Task: estimate the r2SCAN+rVV10 result for a C atom (bonded to H and 2 C; one of 3 alike) of intact adsorbed pyridine on bare zinc-blende ZnS(110) (surface coverage 0.82 nm⁻²).
Answer: bonded C–H distance 1.08 Å, shortest C–C bond length 1.38 Å, length of the longest carbon–carbon bond 1.39 Å and perpendicular height above the outermost heavy atom of the adsorbate-free substrate 3.2 Å

Task: estimate the LAK ΔSCF on r2SCAN geometries result for an O atom (neighbours Zn at 1.86 Å (which has 3 O), Ga at 1.87 Å (4 O), Ga at 1.89 Å (4 O); 3.33 Å from the defect) at an O vacancy (charge +2; the missing O was bonded to 2 In and 1 Ga; nearest metals In at 2.3 Å, In at 2.3 Å, Ga at 3.2 Å, Ga at 3.3 Å and Ga at 3.3 Å) in amorphous In-Ga-Zn-O (In:Ga:Zn = 1:1:2) (remark: not checked against measurements; a learned potential made the glass; includes a lasting rearrangement of the glass; without the cell's charged background, about 0.2 eV higher per unit of positive charge).
Answer: oxygen 1s core-level binding energy minus its mean value in the film without defects 1.00 eV

Q: What does r2SCAN ΔSCF give for a Zn atom (neighbours O at 1.98, 1.99, 1.99 and 2.08 Å; H at 1.83 Å; nearest metal Zn at 2.91 Å; 1.83 Å from the defect) at interstitial H (charge -1; as H on metal; nearest metals Zn at 1.8 Å, In at 1.9 Å, In at 2.3 Å, Zn at 2.8 Å and Zn at 3.2 Å) in amorphous InZnO_x (In/Zn = 1/2) (remark: not checked against measurements; a learned potential made the glass; usually not the lowest form at this charge; includes a lasting rearrangement of the glass; without the cell's charged background, about 0.2 eV higher per unit of positive charge)?
A: The zinc 2p core-level binding energy minus its mean value in the film without defects is -0.10 eV.

Task: estimate the r2SCAN+rVV10 result for O2 at the mono-H-terminated Ge(110) surface, one H per topmost Ge (adsorbed without dissociation, 0.74/nm²) (remark: at best metastable, as a reacted form is lower in r2SCAN+rVV10).
Answer: deformation energy of the surface 0.00 eV, adsorbate preparation energy 0.00 eV, interaction energy between the distorted adsorbate and distorted surface -0.10 eV, nonlocal dispersion component of E_ads -0.06 eV, zero-point energy change upon adsorption (ΔZPE) 0.01 eV and largest harmonic wavenumber of the adsorbed species 1614 cm^-1

Task: estimate the r2SCAN ΔSCF on HSE06 geometries result for a Ga atom (bonded to 1 O at 1.89 Å and 3 N at 1.93 to 1.95 Å; bonded to the added O; 0.9 Å into the GaN from the interface at the Ga face (0001) of GaN) at a Ga dangling bond (backed by three N) with added OH (charge 0; 0.2 Å into the amorphous Al2SiO5 from the interface at the Ga face (0001) of GaN) in a stack of (0001) GaN capped with Al2SiO5 (remark: atoms' shifts narrowly missed their lab check; one small model of the interface).
Answer: Ga 2p CLS vs. the mean BE in the defect-free GaN interior 0.45 eV

Q: What does ωB97M-V/SMD//B3LYP-D4 give for the aqueous cleavage of the Zn-O bond of Zn(OH)(H2O)2-OZn(OH)(H2O)2 (a cluster model of an oxide of In, Ga, Zn or Sn, such as IGZO or ITO) by NH2OH (by its O) (with 3 more explicit water molecules and 1 mol dm⁻³ etchant, entering group attaches to the metal first, not the most favourable route found) (remark: this method missed its lab check; the metal has fewer neighbors than in many solids, so may react far more easily than its film; the metal may hold too few waters; ωB97M-V's barriers on metals are below measured ones; forms with a further bridge, which can be much lower, were left out)?
A: The ΔG‡(25 °C, largest rise from reactants or any earlier minimum) is 36.2 kJ/mol.

Task: estimate the harmonic transition-state theory on RPBE//rev-vdW-DF2 result for AlH2Cl(ads) → AlHCl(ads) + H(ads) on Al-terminated Ni2Al3(10-11).
Answer: log10 of the forward rate coefficient in s⁻¹ at 200 °C 10.3, log10 of the forward rate coefficient in s⁻¹ at 300 °C 10.8, log10 of the forward rate coefficient in s⁻¹ at 400 °C 11.2, log10(k_rev/s⁻¹) at 300 °C, per site at unit coverages 8.5 and log10 of the reactive sticking probability at 300 °C 0.0

Q: What does harmonic transition-state theory on RPBE//rev-vdW-DF2 give for HCHO(ads) → HCO(ads) + H(ads) on clean Si-terminated ZrSi2(021), axes c < a < b?
A: The log10 of the forward rate coefficient in s⁻¹ at 200 °C is 0.6, the log10 of the forward rate coefficient in s⁻¹ at 300 °C is 2.8, the log10 of the forward rate coefficient in s⁻¹ at 400 °C is 4.3, the log10(k_rev/s⁻¹) at 300 °C, per site at unit coverages is 3.6 and the log10 of the reactive sticking probability at 300 °C is -4.1.

Q: What does RPBE on r2SCAN geometries give for antimony replacing nitrogen (Sb_N) in Ta4N5 (space group I4/m) (most favorable crystallographically distinct site, rich conditions limited only by the pure elements or spontaneous vacancies, no other intermetallics or compounds included) (remark: not checked against measurements)?
A: The solution energy of Sb under Ta-rich conditions, relative to bulk Sb is 5.48 eV and the solution energy of Sb under N-rich conditions, relative to bulk Sb is 6.89 eV.

Q: What does r2SCAN give for interstitial H near the interface of nitrided SiO2 on 4H-SiC(11-20) (1.4 Å into the amorphous SiO2 from interface 1, bonded to 1 N at charge +1, bonded to 1 Si at charge -1, Fermi level at the VBM of 4H-SiC, against H2 molecules) (remark: one site in one model; the H stays a proton, with its electrons on the stack's own atoms; not checked against measurements)?
A: The E_form(q = 0) is 1.96 eV.

Q: What does PBEsol give for substitutional vanadium neighboring the vacancy in columbium (Nb) (at the energy minimum of the migration path) (remark: this method missed its lab check)?
A: The P_min, lowest principal value of the elastic dipole tensor P_ij (P > 0 for expansion) is -14.4 eV, the intermediate eigenvalue of the elastic dipole tensor (positive for lattice expansion) is -14.4 eV and the largest principal value of the elastic dipole tensor (positive for lattice expansion) is -13.1 eV.

Task: estimate the HSE06-D3(BJ)//r2SCAN+rVV10 result for the ligand transfer F* + BCl3 → Cl* + BFCl2, which hands Cl to a top In atom (originally bonded to 6 F; already with 2 Cl in place of as many F) on InF3(01-12) facet (1.17 nm^2 surface supercell) (remark: not checked against measurements; other bonds change too; the product has a lower form).
Answer: energy of the separated products relative to the separated reactants -0.05 eV and energy of the desorbed gaseous product relative to its adsorbed state 1.17 eV